Calculations on interstitial H at the coincidence interface of tetragonal MoSi2(110) with O-terminated α-quartz SiO2(0001) (one solute atom per 1.59 nm², matched at 9:7 surface cells, rotated by 19°, SiO2 strained by 4.4% and 4%) with RPBE (remark: not checked against measurements; an idealized interface, with no sites tried inside the SiO2; the partner has distorted) yield a lowest segregation energy relative to an interstitial site in bulk MoSi2 (negative = favored) of -1.68 eV.